[optB88-vdW//rev-vdW-DF2] reaction PhEt* + O* → cyclo[C(CHCH3)CHCHCHCHCH]* + OH* on Mo(321), PhEt: ethylbenzene (remark: not checked against measurements): reaction energy relative to isolated adsorbed species, without coadsorbate interactions = -0.15 eV
[PBE0-D3(BJ) on r²SCAN+rVV10 geometries] borophosphosilicate glass with three B and two P to 14 Si (modelled as Si28B6P4O75), reaction P=O + HF → P(F)-OH of one molecule with one P=O bond, at one 1.45 Å bond picked as typical, with the attacked P bonded to O at 1.45, O at 1.57, O at 1.57 and O at 1.58 Å, and the double bond's O to P at 1.45 Å, the 2nd of 2 such (remark: not checked against measurements; the glass is a bond-switching model): energy of the pre-reaction complex relative to the gas-phase molecule and the bare glass = -0.78 eV
[PBEsol ΔSCF on r²SCAN+rVV10 geometries] Ru(0001) (clean surface), surface Ru atom (bonded to 9 Ru, and to Cl of the adsorbate; level with the adsorbate-free surface's top heavy atom; one of 3 alike) beside reacted SiHCl3 (split into Cl2Si (on Ru), H (on Ru) and Cl (on Ru)), coverage 0.99 per nm² (remark: its lab check passed, but had no case like this; other products may be lower): Ru 3d5/2 binding energy (referenced to the Fermi level, calibrated to one measured line) = 279.78 eV, Ru 3d5/2 BE shift from the substrate signal = -0.22 eV
[r²SCAN+rVV10] α-cristobalite SiO2(101) slab bearing 4.9 single silanols (≡Si-OH) per square nanometer of surface, band of the skeletal bend at CH bonded to two C (the lower in wavenumber of 2 such; one mode per cell) at the reacting site after the step O-H* + SiPh(OMe)3 → O-SiPh(OMe)2* + MeOH, 1.6 nm² cell (remark: such values missed their lab check in r2SCAN+rVV10; the product may have lower forms): harmonic frequency = 631 cm^-1, harmonic wavenumber ν̃ of the deuterated analogue (D instead of H) = 604 cm^-1
[ωB97M-V//ωB97X-D3(BJ)] gas-phase dissociative electron attachment e⁻ + GeMe2(NMe2) → GeMe2 + NMe2⁻ (remark: not checked against measurements; a structure keeps a stray imaginary mode): thermochemical onset at 0 K = 1.47 eV
[DFT-r2SCAN] amorphous InGaZnO4 (a-InGaZnO4), O atom (neighbours Zn at 2.05 Å (which has 4 O), In at 2.14 Å (5 O), In at 2.17 Å (6 O), In at 2.43 Å (5 O); 2.58 Å from the defect) at an O vacancy (charge +1; the missing O was bonded to 1 In, 1 Ga and 1 Zn; nearest metals In at 1.9 Å, Zn at 2.1 Å, Ga at 2.3 Å, In at 3.0 Å and In at 3.4 Å) (remark: not checked against measurements; a learned potential made the glass; it may ionize in a larger cell; this form is never the stable one in HSE06): ¹⁷O a_iso = -55.3 MHz, ¹⁷O hyperfine tensor eigenvalue closest to zero = -45.7 MHz, oxygen-17 principal hyperfine parameter A of intermediate magnitude = -46.1 MHz, ¹⁷O HFC tensor principal value of greatest magnitude = -74.1 MHz
[B2GP-PLYP-D3(BJ)//ωB97X-D3(BJ)] the gas-phase dissociation NbO(OH)3 → Nb(OH)3 + O (remark: not checked against measurements; a ground state's spin is unsure): BDE(0 K) = 8.01 eV
[rev-vdW-DF2 on r²SCAN+rVV10 geometries] single Sb atom on suspended single-layer 1T-SnS2 with one V_S in the top face (remark: not checked against measurements): through-layer migration barrier for an atom landing on the upper face, relative to its landing site = 1.94 eV, crossing barrier from the lower face to the upper face, with the landed adatom as initial state = 1.75 eV
[LC-ωPBE-D3(BJ)/SMD//B3LYP-D4] aqueous scission of the silicon–nitrogen bond in Si(OH)3-N(CH3)2 (a molecular model for SiCN) by HF in the presence of H3O⁺, 3 further explicit waters, etchant at 1 mol/L, its parts already together, associative path (remark: this method missed its lab check): reactant-complex free energy at 25 °C, referenced to the free reactants = -39.0 kJ/mol, ΔG‡(TS1) vs. separated reactants (Si–F formation + H transfer, 25 °C) = -15.8 kJ/mol, Gibbs free energy change for forming the intermediate adduct from the separated reactants at 25 °C = -70.3 kJ/mol, Gibbs free energy of TS2 (Si–N bond cleavage with H transfer) relative to the separated reactants at 25 °C = -29.5 kJ/mol, relative free energy of the product complex (PC) at 25 °C, with the sum of the isolated reactants set to zero = -124.9 kJ/mol
[DFT-HSE06] O vacancy in the near-interface region of amorphous Al2O3 on (001)-oriented bixbyite In2O3, 7.3 Å into the bixbyite In2O3 from interface 1, at a site bonded to 4 In (remark: one site in one model; one charge is only metastable; this method missed its lab check): +1/0 transition level above the VBM of bixbyite In2O3 = 2.72 eV, transition level below conduction band of bixbyite In2O3 (+1/0) = -0.12 eV, +1/0 CTL referenced to the VBM of amorphous Al2O3 = 2.82 eV, E_CBM(a-Al2O3) − ε(+1/0) = 2.62 eV
[RPBE//rev-vdW-DF2] surface reaction cyclo[CCCHCHCHCH](ads) → cyclo[CCCCHCHCH](ads) + H(ads) on Ir(211) (remark: not checked against measurements): reaction energy relative to isolated adsorbed species, without coadsorbate interactions = -0.19 eV
[scalar-relativistic ωB97M-V] an isolated pair of neutral P and Ni atoms, lowest electronic state found, classical scattering by the repulsive part of the potential, by centre-of-mass energy (remark: not checked against measurements): MTCS at 100 eV = 2.82 Å², MTCS at 300 eV = 1.75 Å², MTCS at 1000 eV = 0.894 Å², MTCS at 3000 eV = 0.418 Å²
[r²SCAN+rVV10] bare Cu(111), tetrakis(ethylmethylamido)hafnium adsorbed on a full inhibitor layer of pyridine (bound by pyridine → C5H4N* + ½ H2; 4.7 per nm²), less one molecule per cell,, 1.48 nm² cell (remark: not checked against measurements): E_ads of the molecule (negative = bound) = -1.14 eV
[RPBE on rescaled r²SCAN geometries] Cu-Al compound CuAl2 (space group I4/mcm), free-standing [110] nanowire (d = 1.48 nm), 102 atoms per repeat, as Al68Cu34 (remark: not checked against measurements): excess energy with respect to bulk at 0 K = 0.285 eV atom⁻¹, excess energy per unit nominal surface area at 0 K = 1.13 J/m^2
[optB88-vdW//rev-vdW-DF2] the reaction Si2H6* → SiH3SiH2* + H* on Si-terminated tetragonal MoSi2(112) precovered with 16.9 Si per nm², 1.24 nm² cell (remark: the same calculation in rev-vdW-DF2 missed its lab check on clean surfaces' barriers; the layer has a lower arrangement that the search missed; the surface itself rearranges; counts from the reactant's rearranged layer): TS energy vs. gas-phase reactant = -0.18 eV
[r²SCAN+rVV10] polar orthorhombic Hf0.5Zr0.5O2 (space group 29) with cation-site Ca at 3.12% and compensating O vacancies on 1.56% of the O sublattice, (111) film at +1% biaxial strain, one quasi-random Zr16Hf15CaO63 cell: Ca effective coordination number = 6.0, mean interatomic distance from Ca to its bonded neighbors = 2.308 Å, Hf effective coordination number = 6.7, mean interatomic distance from Hf to its bonded neighbors = 2.134 Å, Zr effective coordination number = 6.6, mean interatomic distance from Zr to its bonded neighbors = 2.148 Å
[transition-state theory on rev-vdW-DF2//r²SCAN+rVV10] amorphous Al2O3 with 7.2 OH per nm², MoCl5 adsorbed on a full inhibitor layer of (dimethylamino)dimethyl(octyl)silane (bound by SiMe2(nOct)(NMe2) + H* → SiC10H23* + C2H7N; 2.7 per nm²), 1.11 nm² cell (remark: not checked against measurements; energies may be too low, as the slab itself rearranged; one patch of a glass that a learned potential made; the slab has a lower form; with estimated vibrations): Arrhenius activation energy of molecular desorption at 400 °C = 0.60 eV
[DFT-r2SCAN] O vacancy with added H near the interface of SiO2 on 4H-SiC(11-20), 0.6 Å into the amorphous SiO2 from interface 1 (remark: one site in one model; the passivant doesn't stay bonded at the defect; this method missed its lab check): relaxed O-H bond length, charge +1 = 1.009 Å, harmonic O–H stretching wavenumber in charge state +1 = 2879 cm^-1, anharmonic O–H stretching frequency, charge state +1 = 2397 cm^-1, O-D stretch frequency in the harmonic approximation, charge state +1 = 2096 cm^-1, ν_anh(O-D), charge +1 = 1853 cm^-1
[LAK on r²SCAN geometries] non-crystalline In–Ga–Zn oxide with [In]:[Ga]:[Zn] = 1:3:6, Zn atom (bonded to 3 O; to 4 O without the defect; 2.12 Å from the defect) at an O vacancy (charge 0; the missing O was bonded to 2 Ga and 2 Zn; nearest metals Ga at 1.4 Å, Ga at 1.6 Å, Zn at 2.1 Å, Zn at 2.5 Å and Zn at 3.3 Å) (remark: such values missed their lab check; a learned potential made the glass): ⁶⁷Zn quadrupole coupling constant (C_Q) = 35.8 MHz
[PBE0-D3(BJ)//ωB97X-D3(BJ)] dissociation of gaseous Ni(CO)2(NH3) into Ni(CO)(NH3) and CO (remark: not checked against measurements): BDE(0 K) = 1.21 eV
[r²SCAN+rVV10] bare Co(0001), reaction MoO2Cl* → MoO2* + Cl* (further dissociation; following MoO2Cl2 → MoO2Cl* + Cl*; the grafted Mo is bonded to four Co of the surface), 0.84 nm² cell (remark: not checked against measurements): reaction energy (negative = exothermic) = 0.51 eV
[DFT-r2SCAN] non-crystalline In–Ga–Zn oxide with [In]:[Ga]:[Zn] = 1:4:1, O atom (bonded to 3 Ga; 2.98 Å from the defect) at an O vacancy (charge +2; the missing O was bonded to 3 Ga; nearest metals Ga at 1.8 Å, Ga at 2.1 Å, Ga at 2.3 Å, In at 2.8 Å and Ga at 3.3 Å) (remark: not checked against measurements; a learned potential made the glass; includes a lasting rearrangement of the glass; without the cell's charged background, about 0.2 eV higher per unit of positive charge; with the core hole its sign may differ): initial-state contribution to the O 1s binding energy shift from the average over O atoms in the defect-free film = 0.72 eV, initial-state contribution to the O 1s binding energy shift, referenced to the same atom with no defect present = 0.56 eV
[transition-state theory on HSE06-D3(BJ)//r²SCAN+rVV10] OH-covered wurtzite ZnO(0001) with 5.6 bridging OH groups per nm², reaction O-H* + SnI4 → O-SnI3* + HI (first ligand exchange), 1.08 nm² cell (remark: r2SCAN+rVV10 missed its lab check on barriers; the polar slab has an unscreened field): log10(k/s⁻¹) from an intermediate at 100 °C = -20.5, log10(k/s⁻¹) from an intermediate at 200 °C = -13.5, log10(k/s⁻¹) from an intermediate at 300 °C = -9.0, log10(k/s⁻¹) from an intermediate at 400 °C = -5.8
[r²SCAN+rVV10 with PBEsol's Born charges and ε∞] anatase TiO2 with 3 Zr for Ti in 8 formula units, one quasi-random cell, stress-free, space group P2, the ideal anatase cell's axes a ≤ b, single domain at 0 K and fixed strain (remark: this method missed its lab check; seems to include a switch that may be irreversible; the cell is polar, so this may be a frozen ferroelectric's response): b-axis large-signal dielectric constant κ for a ±1 MV/cm field swing = 77.7, ΔP_b at 1 MV/cm (stiffer polarity) = 4.74 μC/cm², ESD at 1 MV/cm along b (stiffer bias polarity) = 1.96 J/cm³, change in polarization on applying 1 MV/cm along the softer of the ±b directions = 8.84 μC/cm², energy-storage density W at E = 1 MV/cm (E ∥ b, softer polarity) = 2.73 J/cm³